Within r2SCAN + a Boltzmann size-effect model, copper disulphide (CuS2) (No. 58) ((011) top surface, current in that plane and perpendicular to [100], single crystal with fully diffuse surfaces) (remark: not checked against measurements; its bulk resistivity comes from a calculation that missed its lab check) is found to have a square-wire resistivity at 295 K and 5 nm linewidth of 56.9 μΩ cm, a square-wire resistivity at 295 K and 10 nm linewidth of 40.5 μΩ cm and a square-wire resistivity at 295 K and 20 nm linewidth of 32.6 μΩ cm.